First-principles data

DFT-r2SCAN gives wurtzite CdSe (P63mc) with In on 6.25% of the Cd sites (1.1×10²¹ cm⁻³) (periodic array of neutral dopants, at the undoped r2SCAN+rVV10 lattice, no spin-orbit coupling) (remark: not checked against measurements) a Fermi-surface spectral weight of the unfolded band of 61 %, a site-projected band weight on In (Fermi surface) of 28 % and a site-projected band weight at the Fermi surface (replaced atom, before doping) of 2.9 %. LAK on r2SCAN+rVV10 geometries gives N-doped 2H-MoS2 (P63/mmc) with 2.08% of S sites substituted (7.7×10²⁰ cm⁻³) (bulk layered crystal, periodic array of neutral dopants, at the undoped r2SCAN+rVV10 lattice, no spin-orbit coupling) (remark: not checked against measurements) a Fermi-surface spectral weight of the unfolded band of 56 %, a site-projected band weight on N (Fermi surface) of 10 % and a site-projected band weight at the Fermi surface (replaced atom, before doping) of 0.6 %. TASK on r2SCAN geometries gives BP:C (F-43m, [C] = 1.3×10²¹ cm⁻³, 3.12% of the B sublattice) (periodic array of neutral dopants, at the undoped r2SCAN lattice, no spin-orbit coupling) (remark: not checked against measurements) a Fermi-surface spectral weight of the unfolded band of 61 %, a site-projected band weight on C (Fermi surface) of 7.8 % and a site-projected band weight at the Fermi surface (replaced atom, before doping) of 1.2 %. LAK on r2SCAN+rVV10 geometries predicts that Cl-doped 2H-WSe2 (P63/mmc) with 1.56% of Se sites substituted (5.0×10²⁰ cm⁻³) (bulk layered crystal, periodic array of neutral dopants, at the undoped r2SCAN+rVV10 lattice, no spin-orbit coupling) (remark: not checked against measurements) has a Fermi-surface spectral weight of the unfolded band of 71 %, a site-projected band weight on Cl (Fermi surface) of 2.5 % and a site-projected band weight at the Fermi surface (replaced atom, before doping) of 0.4 %.